First-principles data

- W4 cluster adsorbed on the clean (-111) surface of monoclinic ZrO2, most stable isomer not lying flat on the surface: r2SCAN+rVV10 r_min(W-W) within the cluster 2.31 Å, closest contact with a surface O atom 2.11 Å, Q_Bader of the cluster 0.80 e, Hirshfeld-partitioned net spin moment on the supported cluster 1.6 μB, adhesion energy of the cluster to the support, without cluster relaxation energy (positive = attractive) 7.79 eV